Formula	Symmetry	System	Theory	Result
tetragonal MnFePt₂	I4̄m2, #119	-	PBEsol+DMFT	largest lasting moment of a d shell in the paramagnet 3.793 μB; largest instantaneous moment of a d shell 3.922 μB
trigonal InMnVBr₆	P312, #149	-	PBEsol+DMFT	largest lasting moment of a d shell in the paramagnet 4.772 μB; largest instantaneous moment of a d shell 4.798 μB
orthorhombic Sn₂V₂CGe₃	Pmm2, #25	-	PBEsol+DMFT	largest lasting moment of a d shell in the paramagnet 0.947 μB; largest instantaneous moment of a d shell 2.199 μB; mass enhancement of the quasiparticles 1.480
cubic MoMn₂Al	Fm3̄m, #225	(001) biaxial strain, ε = -3%	PBEsol+DMFT	largest lasting moment of a d shell in the paramagnet 1.301 μB; largest instantaneous moment of a d shell 2.392 μB; mass enhancement of the quasiparticles 2.520
tetragonal CuPdAs	P4/nmm, #129	-	PBEsol+DMFT	largest lasting moment of a d shell in the paramagnet 0.020 μB; largest instantaneous moment of a d shell 0.750 μB; mass enhancement of the quasiparticles 1.022
tetragonal TaVMoRu	P4mm, #99	-	PBEsol+DMFT	largest lasting moment of a d shell in the paramagnet 0.120 μB; largest instantaneous moment of a d shell 1.831 μB; mass enhancement of the quasiparticles 1.143
Ti2Nb2N3	I4/mmm	-	PBEsol+DMFT	largest lasting moment of a d shell in the paramagnet 0.077 μB; largest instantaneous moment of a d shell 1.650 μB; mass enhancement of the quasiparticles 1.138
orthorhombic NbPt₂	Immm, #71	-	PBEsol+DMFT	largest lasting moment of a d shell in the paramagnet 0.074 μB; largest instantaneous moment of a d shell 1.717 μB; mass enhancement of the quasiparticles 1.057
orthorhombic BaMnO₂	Cmcm, #63	in the unit cell of BaCuO₂	PBEsol+DMFT	largest lasting moment of a d shell in the paramagnet 4.701 μB; largest instantaneous moment of a d shell 4.732 μB
La2NiGa	P4/mmm	-	PBEsol+DMFT	largest lasting moment of a d shell in the paramagnet 0.131 μB; largest instantaneous moment of a d shell 1.029 μB; mass enhancement of the quasiparticles 1.155
trigonal NbAlN₂	P3m1, #156	-	PBEsol+DMFT	largest lasting moment of a d shell in the paramagnet 0.143 μB; largest instantaneous moment of a d shell 1.635 μB; mass enhancement of the quasiparticles 1.112
tetragonal Fe₃CoPd₂	P4/mmm, #123	-	PBEsol+DMFT	largest lasting moment of a d shell in the paramagnet 2.738 μB; largest instantaneous moment of a d shell 2.897 μB
tetragonal TaVSn₂	I4mm, #107	-	PBEsol+DMFT	largest lasting moment of a d shell in the paramagnet 0.405 μB; largest instantaneous moment of a d shell 1.886 μB; mass enhancement of the quasiparticles 1.243
rhombohedral manganese disulfide	R3̄m, #166	(0001) biaxial strain, ε = +3.6%	PBEsol+DMFT	largest lasting moment of a d shell in the paramagnet 3.245 μB; largest instantaneous moment of a d shell 3.468 μB
hexagonal ordered Ta₀.₆Nb₀.₄N	P6̄m2, #187	-	PBEsol+DMFT	largest lasting moment of a d shell in the paramagnet 0.029 μB; largest instantaneous moment of a d shell 1.569 μB; mass enhancement of the quasiparticles 1.043
rhombohedral NbZrCN	R3m, #160	-	PBEsol+DMFT	largest lasting moment of a d shell in the paramagnet 0.046 μB; largest instantaneous moment of a d shell 1.642 μB; mass enhancement of the quasiparticles 1.060
cubic LiTiRhPb	F4̄3m, #216	+0.5% axial strain in the [001] direction	PBEsol+DMFT	largest lasting moment of a d shell in the paramagnet 0.064 μB; largest instantaneous moment of a d shell 1.643 μB
cubic ScCo₂Sn	Fm3̄m, #225	-	PBEsol+DMFT	largest lasting moment of a d shell in the paramagnet 0.494 μB; largest instantaneous moment of a d shell 1.436 μB; mass enhancement of the quasiparticles 2.074
Nd2CuO4-type La₂PdO₄	-	in the unit cell of La₂CuO₄	PBEsol+DMFT	largest lasting moment of a d shell in the paramagnet 0.035 μB; largest instantaneous moment of a d shell 0.843 μB
tetragonal Ni₂AuGa	P4/mmm, #123	(001) biaxial strain, ε = -1.2%	PBEsol+DMFT	largest lasting moment of a d shell in the paramagnet 0.089 μB; largest instantaneous moment of a d shell 0.988 μB; mass enhancement of the quasiparticles 1.512
T′-La2CuO4	I4/mmm	-2% biaxial strain in the (001) plane	PBEsol+DMFT	largest lasting moment of a d shell in the paramagnet 0.166 μB; largest instantaneous moment of a d shell 0.750 μB; mass enhancement of the quasiparticles 1.564
tetragonal ScRhCu₂	I4/mmm, #139	-	PBEsol+DMFT	largest lasting moment of a d shell in the paramagnet 0.037 μB; largest instantaneous moment of a d shell 1.117 μB; mass enhancement of the quasiparticles 1.026
trigonal MoRuIrO₆	P3m1, #156	(0001) biaxial strain, ε = +0.5%	PBEsol+DMFT	largest lasting moment of a d shell in the paramagnet 1.821 μB; largest instantaneous moment of a d shell 2.165 μB
orthorhombic NbRuRhCu	Pmmm, #47	-	PBEsol+DMFT	largest lasting moment of a d shell in the paramagnet 0.191 μB; largest instantaneous moment of a d shell 1.704 μB; mass enhancement of the quasiparticles 1.183